Computed values

Q: What does r²SCAN give for the FInO3Se(0 0 1) surface (space group P-1, triclinic) (13.0 Å film)?
A: The electron affinity is 3.66 eV.

Q: What does HSE06 give for the NbSe4(1 0 0) surface (space group P4/mcc, tetragonal) (11.8 Å film)?
A: The calculated band gap is 0.00 eV.

Task: estimate the r2SCAN+SOC result for Mg2Pd8Zn (space group Cmmm).
Answer: density of states within about 0.4 eV of the Fermi level 0.693 states/eV per atom

Task: estimate the HSE06 result for neutral antisite Mg on the Cu sublattice (MgCu) in Ca2CuMg2P3 (space group P63/mmc, hexagonal) (48-atom cell).
Answer: calculated gap between filled and empty levels 0.000 eV

Task: estimate the TM result for Si-site Ru (RuSi) (site 5 of 5) in CSi (space group P3m1, trigonal) (1 in 20).
Answer: calculated gap between filled and empty levels 0.368 eV

Q: What does HSE06 give for the Al5As2P3(1 0 0) surface (space group C2, monoclinic) (4.4 Å film)?
A: The calculated band gap is 0.00 eV.

Q: What does PBEsol+D3(BJ) give for a neutral Ca vacancy in Ca3InN3 (space group P63/m) (28-atom cell, from the pure elements) (remark: doubtful: it includes the strain energy of another functional's geometry)?
A: The formation energy is 5.37 eV.

Task: estimate the HISS result for the InZnZr4(1 0 0) surface (space group C2/m, monoclinic) (14.6 Å film).
Answer: work function 3.73 eV

Q: What does r²SCAN give for Mo5Ta4Ti (space group P4/mmm, tetragonal)?
A: The lattice constant a is 3.208 Å, the lattice constant c is 15.99 Å, the density is 12.62 g/cm³, the mean distance to the nearest neighbour is 2.773 Å and the shortest distance between two atoms is 2.758 Å.

Task: estimate the LDA result for the NbNiSn(1 1 0) surface (space group F-43m, cubic) (12.6 Å film).
Answer: surface energy 1.79 J/m2

Q: What does PBEsol give for vanadium-site Zn (Zn_V) (site 1 of 3) in S8V5 (space group C2/m, monoclinic) (1 in 10)?
A: The substitution energy is 1.70 eV.

Q: What does rVV10 give for Hf2S4Te2V (space group C2/m, monoclinic)?
A: The calculated band gap is 0.00 eV.

Task: estimate the r²SCAN result for Ga-site Al (AlGa) (5-fold site) in Ga3K (space group F222, orthorhombic) (1 in 18).
Answer: substitution energy 0.27 eV

Q: What does PBEsol give for the BaNbO6Rh(11-20) surface (space group P312, trigonal) (5.3 Å film)?
A: The net magnetic moment is 0.00 μB/atom.

Task: estimate the r²SCAN result for W-site vanadium (site 3 of 3) in MoW5 (space group P4/mmm, tetragonal) (1 in 20).
Answer: density of states within about 0.4 eV of the Fermi level 0.441 states/eV per atom

Task: estimate the r²SCAN result for SrAuBiSe3 (space group P21/m).
Answer: lattice constant a 8.378 Å, lattice constant b 4.094 Å, lattice constant c 10.04 Å, density 7.599 g/cm³, mean distance to the nearest neighbour 2.772 Å and β of the conventional cell 112.0 °